rhombohedral TiTa3C2N2 (R-3m); r2SCAN meta-GGA; electron-phonon resistivity at 300 K: 38 μΩ cm
HfZrN2 (P4/mmm); r2SCAN meta-GGA; density: 10.47 g/cc; ΔE vs. competing phases: 63 meV/atom; cohesive energy per atom: 7.34 eV per atom; D(E_F): 0.31 per eV per atom
Ti4Ta2O13 (C2/c); r2SCANh; static dielectric constant ε_0: 51
monoclinic GeSi2N4 (P2_1/m), temperature: 300; Boltzmann equation in PET-MAD, on a structure that the potential relaxed and DFT didn't; average lattice thermal conductivity at 300 K from the Boltzmann transport equation with a machine-learned potential: 90.13 W m⁻¹ K⁻¹; largest eigenvalue of the κ_l tensor at 300 K (MLIP + BTE): 151.12 W m⁻¹ K⁻¹; LTC in the most thermally resistive direction at 300 K from the phonon Boltzmann equation with MLIP force constants: 52.35 W m⁻¹ K⁻¹; MLIP-based Boltzmann-transport lattice thermal conductivity anisotropy (highest/lowest direction) at 300 K: 2.89; orientation-averaged phonon thermal conductivity at 300 K excluding phonon-isotope scattering (BTE with MLIP force constants): 100.87 W m⁻¹ K⁻¹; average phonon linewidth as a percentage of frequency at 300 K from a BTE calculation with a machine learning potential (MLP): 0.20 %
monoclinic CoTaO4 (P2_1/c); r2SCAN+rVV10; ΔH_f: -2.3 eV per atom
orthorhombic CaPt3O6 (Immm); r2SCAN meta-GGA; a-axis lattice thermal conductivity at 300 K (r2SCAN, phonon BTE): 9.51 W m⁻¹ K⁻¹; lattice contribution to the thermal conductivity along b at 300 K (Boltzmann transport, r2SCAN meta-GGA): 12.49 W m⁻¹ K⁻¹; r2SCAN BTE lattice thermal conductivity along c at 300 K: 11.04 W m⁻¹ K⁻¹; r2SCAN BTE mean free path Λ_50 at 50% thermal conductivity accumulation at 300 K: 59.8 nm; κ_L (avg., isotopically pure, 300 K, r2SCAN-BTE): 11.08 W m⁻¹ K⁻¹; proportion of heat-carrying phonon scattering due to four-phonon interactions in an r2SCAN BTE calculation at 300 K: 9.0 %
triclinic Ca6La6ScGa6Al6Hf6SbO48(010) surface (P1); r2SCAN meta-GGA (remark: perhaps lowered by a distortion); surface energy σ: 1.5 J m⁻²
Ge9Si (I-4); r2SCANh; average volume per atom: 22 Å3/atom